Calculated properties

trigonal magnesium orthosilicate in P-3m1, magnesium vacancy (VMg), 3f site at (0.5, 0, 0.5) by r2SCAN with HSE06 band edges => unpaired electron count at charge -1 1, unpaired electron count at charge -2 0.00
tetragonal ScGeSbO6 in P4_2nm, zirconium replacing scandium (ZrSc) by r2SCAN with HSE06 band edges (remark: further charges may be stable) => unpaired electron count at charge +1 0.00, unpaired electron count at charge 0 1
CdAl4As4Se in R3m, Mg on Al's site, site 3a at 0 0 0.59 by r2SCAN with HSE06 band edges (remark: further charges may be stable) => unpaired electron count at charge 0 1, unpaired electron count at charge -1 0.00
Na3BP2 in P21/c, interstitial P by r2SCAN with HSE06 band edges => unpaired electron count at charge +1 0.00, unpaired electron count at charge 0 1, unpaired electron count at charge -1 0.00
rhombohedral HgGa4P4Se in R3m, nickel replacing gallium (NiGa), Wyck. 3a, frac. coords. 0 0 0.59 by r2SCAN with HSE06 band edges => unpaired electron count at charge 0 3, unpaired electron count at charge -1 2, unpaired electron count at charge -2 1
monoclinic ZnZrNb2O8 in P2, vanadium replacing zirconium by r2SCAN with HSE06 band edges (remark: further charges may be stable) => unpaired electron count at charge +1 0.00, unpaired electron count at charge 0 1, unpaired electron count at charge -1 2, unpaired electron count at charge -2 3
β-aluminum fluoride, sulfur replacing fluorine (SF), 16h site at (0.18, 0.11, 0.53) by r2SCAN with HSE06 band edges (remark: further charges may be stable) => unpaired electron count at charge +3 0.00, unpaired electron count at charge +2 1, unpaired electron count at charge +1 0.00, unpaired electron count at charge 0 1, unpaired electron count at charge -1 0.00
Al7BN8 in Cm, interstitial P by r2SCAN with HSE06 band edges => unpaired electron count at charge -3 0.00
cubic ordered In1.5Ga0.5O3 in Ia-3, gallium vacancy (VGa) by r2SCAN with HSE06 band edges (remark: further charges may be stable) => unpaired electron count at charge +2 1, unpaired electron count at charge +1 2, unpaired electron count at charge 0 1, unpaired electron count at charge -2 1, unpaired electron count at charge -3 0.00
tetragonal Ag2ZnSiSe4 in I-4, zinc antisite on the silicon site (ZnSi) by r2SCAN with HSE06 band edges (remark: further charges may be stable) => unpaired electron count at charge 0 0.00, unpaired electron count at charge -1 1, unpaired electron count at charge -2 0.00
Mg2CdTe3 in Cc, interstitial Mg by r2SCAN+rVV10 with HSE06 band edges (remark: further charges may be stable) => unpaired electron count at charge +2 0.00, unpaired electron count at charge +1 1
orthorhombic CdBe2Se3 in Fdd2, cadmium vacancy (VCd) by r2SCAN with HSE06 band edges (remark: further charges may be stable) => unpaired electron count at charge +2 0.00, unpaired electron count at charge 0 0.00, unpaired electron count at charge -1 1, unpaired electron count at charge -2 0.00
triclinic ordered Hf0.25Ti0.75O2 in P-1, fluorine replacing oxygen (FO), 2i Wyckoff site with reduced coordinates (0.42, 0.63, 0.65) by r2SCAN with HSE06 band edges (remark: further charges may be stable) => unpaired electron count at charge +1 0.00, unpaired electron count at charge 0 1
chalcopyrite BeSiP2, beryllium antisite on the silicon site (BeSi) by r2SCAN with HSE06 band edges (remark: further charges may be stable) => unpaired electron count at charge 0 0.00, unpaired electron count at charge -1 1, unpaired electron count at charge -2 0.00
orthorhombic Li2Mg2(SO4)3 in Pbcn, magnesium vacancy (VMg) by r2SCAN with HSE06 band edges => unpaired electron count at charge -1 1, unpaired electron count at charge -2 0.00
orthorhombic Sr2ScGaS5 in Cmc2_1, zirconium replacing scandium (ZrSc) by r2SCAN with HSE06 band edges (remark: further charges may be stable) => unpaired electron count at charge +1 0.00, unpaired electron count at charge 0 1